First-principles data

ordered Ta₀.₅Nb₀.₅N in P6̄ was studied in LAK, where its DOS near E_F (about ±0.4 eV) equals 0.099 states/eV per atom. Within DFT-PBEsol, CuInO2 in P4mm (at 12 GPa) is found to have a DOS near E_F (about ±0.2 eV) of 0.259 states/eV per atom and a mean magnitude of the group velocity on the Fermi surface of 6.162 10⁵ m/s.